Computed values

Compound & Space group & Case & Theory & Remark & Average DOS within approximately ±0.2 eV of the Fermi level [states/eV per atom] \\
\hline
IrO₄Ru & I4₁md, #109 & (110) surface plane, 8.9 Å film & r²SCAN & - & 0.725 \\
AmP & Fm-3m, #225 & (110) surface plane, 8.0 Å film & GGA-PBEsol & doubtful & 1.348 \\
Au₂Ba₈P & C2/m, #12 & (010) surface plane, 9.9 Å film & r²SCAN & - & 1.067 \\
Ba₂InSr & I-4, #82 & (110) surface plane, 10.0 Å film & r²SCAN & - & 1.205 \\
Ga₃Hf₃NiRh₂ & P-62m, #189 & (10-10) surface plane, 18.4 Å film & r²SCAN & - & 0.519 \\
Ge₂Si₂Ti₅W & Cmmm, #65 & (010) surface plane, 6.5 Å film & HSE & - & 0.473 \\
TiPd3 & I4/mmm & (100) surface, 5.8 Å film & r²SCAN & - & 0.842 \\
BiSSc₂ & R-3m, #166 & (11-20) surface plane, 3.8 Å film & HSE & - & 0.437 \\